DFT results

At the DFT-r2SCAN level, the (100) V3P surface (I-4) (11.6 Å slab) shows a surface energy of 2.73 J/m2. At the SevenNet-0 (machine-learned potential) level, the (010) TaSrBa2O6 surface (C2/m) (9.1 Å slab) shows a surface energy of 0.85 J/m2. According to DFT-PBEsol, the (11-20) NaGeP surface (P63mc) (3.6 Å slab) has a surface energy of 0.55 J/m2. At the DFT-r2SCAN level, the (110) PdMoTi2 surface (Fm-3m) (11.0 Å slab) shows a surface energy of 2.35 J/m2. According to DFT-r2SCAN, the (010) surface of Cr2Ag2SbS6 (C2/m) (5.4 Å film) has a surface energy of 0.64 J/m2. According to SCAN+rVV10, the (110) AgAuZrHf surface (P4mm) (12.2 Å slab) (remark: doubtful: it includes the strain energy of another functional's geometry) has a surface energy of 1.81 J/m2. At the DFT-r2SCAN level, the (11-20) ordered Cs0.5Na2.5Bi surface (P3m1) (8.2 Å slab) (remark: doubtful: it includes the strain energy of another functional's geometry) shows a surface energy of 0.33 J/m2. According to r2SCAN+D4, the (001) CdRb2Cl2Br2 surface (I4/mmm) (8.4 Å slab) has a surface energy of 0.12 J/m2. At the DFT-HSE06 level, the (010) ordered Cd0.4Hg0.6S0.6Se0.4 surface (Imm2) (6.3 Å slab) shows a surface energy of 0.27 J/m2. At the PET-MAD-S 1.6 (machine-learned potential) level, the (101) surface of La5In3 (I4/mcm) (11.0 Å film) shows a surface energy of 0.84 J/m2. At the DFT-PBEsol level, the (100) surface plane of Rb2AgBiCl6 (rubidium silver bismuth chloride) (I4/m) (3.7 Å slab) shows a surface energy of 0.25 J/m2. At the DFT-HSE06 level, the (100) Ru3W surface (I4/mmm) (9.5 Å slab) (remark: doubtful: it includes the strain energy of another functional's geometry) shows a surface energy of 3.40 J/m2. At the PET-MAD-S 1.6 (machine-learned potential) level, the (001) Sn2AgAu surface (P21/m) (14.1 Å slab) shows a surface energy of 0.50 J/m2. At the PBEsol+SOC level, the (100) Mn2YPN surface (Cmcm) (3.6 Å slab) (remark: doubtful: it includes the strain energy of another functional's geometry) shows a surface energy of 2.27 J/m2. According to DFT-r2SCAN, the (010) ordered GeS0.5Se0.25Te0.25 surface (P21/m) (3.9 Å slab) (remark: doubtful: it includes the strain energy of another functional's geometry) has a surface energy of 0.09 J/m2. At the optB86b-vdW level, the (001) surface of HfAs (Cmcm) (10.9 Å film) (remark: doubtful: it includes the strain energy of another functional's geometry) shows a surface energy of 2.08 J/m2. At the SG4 level, the (010) Pd2B surface (Pnnm) (5.1 Å slab) (remark: doubtful: it includes the strain energy of another functional's geometry) shows a surface energy of 1.96 J/m2. At the r2SCAN+rVV10 level, the (100) orthorhombic antiperovskite Ba3GeO surface (3.8 Å slab) shows a surface energy of 0.64 J/m2. At the WC level, the (010) ordered AgTe1.5S0.5 surface (Cc) (12.0 Å slab) (remark: doubtful: it includes the strain energy of another functional's geometry) shows a surface energy of 0.42 J/m2. According to DFT-PBEsol, the (110) surface of NiCuAl (I4mm) (10.3 Å film) has a surface energy of 1.66 J/m2. According to SevenNet-0 (machine-learned potential), the (110) AuBa2Sb surface (Fm-3m) (14.3 Å slab) has a surface energy of 0.33 J/m2. According to DFT-r2SCAN, the (100) ZnNiHf2N surface (P4/nmm) (10.2 Å slab) has a surface energy of 1.76 J/m2. At the DFT-r2SCAN level, the (001) surface plane of K2IrBr6 (potassium hexabromoiridate(IV)) (C2/m) (11.9 Å slab) shows a surface energy of 0.09 J/m2. According to DFT-r2SCAN, the (010) ordered Mg0.5Cd0.5S surface (Pna21) (4.1 Å slab) has a surface energy of 0.47 J/m2. According to DFT-PBEsol, the (10-10) PbCuY surface (P63mc) (15.8 Å slab) has a surface energy of 1.47 J/m2. At the DFT-HSE06 level, the (11-20) Zn2CuPdBa4 surface (P-6m2) (8.9 Å slab) (remark: doubtful: it includes the strain energy of another functional's geometry) shows a surface energy of 0.45 J/m2. According to DFT-r2SCAN, the (001) AlAu4 surface (P213) (6.9 Å slab) has a surface energy of 1.00 J/m2. According to DFT-PBEsol, the (100) Ag3Au4Pd surface (I4/mmm) (8.1 Å slab) has a surface energy of 1.27 J/m2. According to r2SCAN+SOC, the (100) ScSrAs surface (I4/mmm) (4.4 Å slab) (remark: doubtful: it includes the strain energy of another functional's geometry) has a surface energy of 0.81 J/m2. According to r2SCAN+D4+SOC, the (110) NaCl-type barium polonide surface (12.5 Å slab) (remark: doubtful: it includes the strain energy of another functional's geometry) has a surface energy of 0.58 J/m2. According to PET-MAD-S 1.6 (machine-learned potential), the (0001) surface of D019 Ti3Sn (P63/mmc) (4.7 Å film) has a surface energy of 1.66 J/m2. At the DFT-PBEsol level, the (101) surface of Y3ScAg2 (P4/mmm) (13.6 Å film) shows a surface energy of 1.26 J/m2.